Computed values

When an extra Ga atom in PSG with P:Si = 1:8 (charge state +2, averaged over the lowest-energy site in each cell) is calculated with r²SCAN (remark: this method missed its lab check; the glass is a bond-switching model), the distance from Ga to its nearest atom is 1.92 Å.
When an extra Ga atom in amorphous Si3N4 (charge +2, mean over cells' lowest sites) is calculated with r²SCAN (remark: this method missed its lab check; a learned potential made the glass; the guest binds to a flaw of the glass in some cells; charge or spin leaves the guest in some cells), the distance from Ga to its nearest atom is 1.91 Å.
We ran r²SCAN on amorphous Si2N2O with one added Ga atom (charge state +1, averaged over the lowest-energy site in each cell) (remark: this method missed its lab check; a learned potential made the glass; the guest binds to a flaw of the glass in some cells) and found that its distance from Ga to its nearest atom is 1.99 Å.
When an interstitial Ga atom in fluorinated silicate glass (SiOF) containing 7% F (charge state +3, averaged over the lowest-energy site in each cell) is calculated with r²SCAN (remark: this method missed its lab check; the glass is a bond-switching model), the distance from Ga to its nearest atom is 1.90 Å.
We ran r²SCAN on an extra Ga atom in OSG (SiCOH) in which one quarter of the bridges are CH2 (charge state +1, averaged over the lowest-energy site in each cell) (remark: this method missed its lab check; the glass is a bond-switching model) and found that its distance from Ga to its nearest atom is 2.27 Å.
We ran r²SCAN on Al-site Ga at an a+c mixed threading dislocation (TMD) in AlN in P63mc (slip vector 1/3⟨11-23⟩, slip plane (1-100), line sense [0001], minimum-energy core found, single defect in a cell 10.0 Å long along the line) and found that its distance from Ga to its nearest atom (at the core, charge 0) is 1.96 Å, its Löwdin charge of Ga (at the core, charge 0) is 0.81 e, its distance of its best site from the core's centre (charge 0) is 3.8 Å and its excess Voronoi volume of its best site in the clean core (charge 0) is 15.1 %.
We ran r²SCAN on an extra Ga atom in hydrogenated amorphous silicon carbide (SiC:H) with 42% H (charge 0, mean over cells' lowest sites) (remark: this method missed its lab check; the glass is a bond-switching model) and found that its distance from Ga to its nearest atom is 1.83 Å.
When Ga substituting for Al at the unstable stacking fault for 1/6[11-2] slip on (111) in Al in Fm-3m is calculated with r²SCAN, the distance from Ga to its nearest atom (on the site nearest the fault plane) is 2.788 Å, the distance from Ga to its nearest atom (far from the fault) is 2.834 Å and the relaxation volume (far from the fault) is 0.8 Å³.